Computed values

RbGa3S5 (P2_1/c) was studied in r2SCAN+rVV10, where its electron effective mass in a direction tilted 2 degrees from the a axis equals 0.36 mₑ, its electron mass parallel to the b-axis equals 0.41 mₑ and its electron mass 2° off the ab-plane normal equals 0.71 mₑ. Within r²SCAN, Zr3Mn2Al (P4/mmm) is found to have a 4d-projected electron count per Zr site in the occupied bands of 3.3, an occupied Zr 4d band center relative to the Fermi level of -1.60 eV, a 3d-projected electron count per Mn site in the occupied bands of 5.6, an occupied Mn 3d band center relative to the Fermi level of -2.53 eV, a 3p-projected electron count per Al site in the occupied bands of 2.3 and an occupied Al 3p band center relative to the Fermi level of -2.61 eV. Within r²SCAN, Sc5Mg2Pd2Pt (P4/mbm) is found to have a D(EF) of 0.68 per eV per atom. Ni2BiAs (Pbcm) was studied in r²SCAN, where its volume equals 16.7 Å3/atom. Within r²SCAN, Y8AsP3S4 (R-3m) is found to have a L* value of 43, a color coordinate a* of -11, a colour coordinate b* of -21 and a C* value in CIELAB color space of 23. Within r2SCAN+rVV10, SrLaAgS3 (P2_1/m) is found to have a shortest Ag–S bond length of 2.52 angstrom, a shortest La–S bond length of 2.88 angstrom and a shortest Sr–S bond length of 3.04 angstrom. Ba2AgIn (P4/mmm) was studied in r²SCAN, where its 5p-projected electron count per In site in the occupied bands equals 2.8 and its occupied In 5p band center relative to the Fermi level equals -0.85 eV. Sr2EuTaO6 (R-3) was studied in r²SCAN, where its Eu-site μ_spin magnitude (incl. SOC) equals 5.89 μB and its net spin magnetisation including spin-orbit coupling equals 5.98 μB per formula unit. Within r²SCAN, Sr3Mg2Zn7 (R-3m) is found to have an optical dielectric constant (real part, 633 nm) of -14 and an imaginary part of the dielectric function at 633 nm of 11. Nb3Mn8Zn (Cm) was studied in r²SCAN, where its ΔHf equals 0.04 eV atom⁻¹. Ca2Pd9Bi (P4/mmm) was studied in r²SCAN, where its 4d-projected electron count per Pd site in the occupied bands equals 9.5, its occupied Pd 4d band center relative to the Fermi level equals -2.35 eV, its 6s-projected electron count per Bi site in the occupied bands equals 1.8, its occupied Bi 6s band center relative to the Fermi level equals -11.12 eV, its 6p-projected electron count per Bi site in the occupied bands equals 2.9 and its occupied Bi 6p band center relative to the Fermi level equals -4.69 eV. La2PtAg (P2_1/m) was studied in r²SCAN, where its ΔHf equals -0.78 eV atom⁻¹. Within HSE, BiVO4 (Pnna) is found to have a computed direct gap Eg^dir of 3.54 eV, a computed band gap including spin-orbit coupling of 3.24 eV and a computed min. direct gap (incl. SOC) of 3.43 eV. Lu2FeB6 (Pbam) was studied in r²SCAN, where its L* value equals 74, its color coordinate a* equals 1, its colour coordinate b* equals 1 and its C* value in CIELAB color space equals 2. K3Cu2HgF9 (P-3m1) was studied in r²SCAN, where its shortest Cu–F bond length equals 1.98 angstrom, its shortest Hg–F bond length equals 2.26 angstrom and its shortest K–F bond length equals 2.88 angstrom. Within r2SCAN+rVV10, Fr2YInCl6 (Fm-3m) is found to have a ΔHf of -2.23 eV atom⁻¹. Within r²SCAN, PuPd6Au (P4/mmm) is found to have a Pu-site μ_spin magnitude (incl. SOC) of 3.88 μB. LiTl2BSe4 (I-4) was studied in r2SCAN+rVV10, where its energy above the convex hull equals 51 meV per atom, its atomization energy per atom equals 3.41 eV atom⁻¹, its D_calc equals 6.48 g/cm^3 and its ΔEf with SOC equals -0.460 eV atom⁻¹. Au2NiAl (P4/mmm) was studied in r²SCAN, where its volume equals 14.7 Å3/atom. In the lab, CaY2Se4 (Yb3Se4 type) shows a density of 4.47 g/cm³ (X-ray). CaY2Se4 (Pnma) was studied in r2SCAN+rVV10, where its energy above the convex hull equals 0.0 meV per atom, its atomization energy per atom equals 5.34 eV atom⁻¹ and its D_calc equals 4.77 g/cm^3. Within r2SCAN+rVV10, Ag4SnTe5 (I4/m) is found to have an average net Bader charge per Ag atom of 0.19 e, an average net Bader charge per Sn atom of 0.78 e and an average net Bader charge per Te atom of -0.31 e. Within r²SCAN, Mg3ZnO4 (Cm) is found to have a VB1–VB2 splitting of 0.00 eV. NbMn4Al (F-43m) was studied in r²SCAN, where its ΔHf equals -0.07 eV atom⁻¹. CsPb2InBr8 (P-1) was studied in r2SCAN+rVV10, where its volume equals 34.5 Å3/atom. Within r2SCAN+SOC, C12H16Cl2N2Si (P-1) is found to have an energy separation of the spin-split valence bands of 0.00 meV, a valence-band linear Rashba/Dresselhaus spin-splitting coefficient of 0.00 eV Å, a spin-splitting energy ΔE (CB) of 0.00 meV and a conduction-band spin-splitting coefficient α of 0.00 eV Å. Cs3TaSe4 (Pnma) was studied in r2SCAN+rVV10, where its 5p-projected electron count per Cs site in the occupied bands equals 6.0, its band center ε_5p − E_VBM of occupied Cs states equals -7.68 eV, its 5d-projected electron count per Ta site in the occupied bands equals 3.7, its 4p-projected electron count per Se site in the occupied bands equals 4.8 and its band center ε_4p − E_VBM of occupied Se states equals -1.23 eV. MgRu2O6 (P-31m) was studied in r²SCAN, where its valence-band hole effective mass within the ab plane equals 3.8 mₑ and its m*h,∥c equals 1.4 mₑ. Within r²SCAN, LaY2Ru (Pnma) is found to have a D(EF) of 0.92 per eV per atom. ThCr2Si2-type BaCu2S2 was studied in r²SCAN, where its rigidity modulus equals 32.1 GPa, its Young's modulus E equals 84.0 GPa, its negative ratio of transverse to axial strain equals 0.31, its D_calc equals 5.71 g/cm^3, its B equals 72.6 GPa and its universal anisotropic index equals 0.55. LiBa2AlGe2 (Ibam) was studied in r²SCAN, where its ε″ (interband, 0.5 eV) equals 6.9, its ε″ (interband, 0.75 eV) equals 5.6, its ε″ (interband, 1 eV) equals 6.0, its ε″ (interband, 1.25 eV) equals 8.0, its ε″ (interband, 1.5 eV) equals 9.2 and its ε″ (interband, 2 eV) equals 18. Li5TiP3 (C2/c) was studied in r²SCAN, where its ΔHf equals -0.88 eV atom⁻¹. Within r2SCAN+rVV10, NaAgTiBr6 (P312) is found to have a magnitude of CQ(Br) of 132 MHz and a frequency of the uppermost Br NQR line of 71.4 MHz.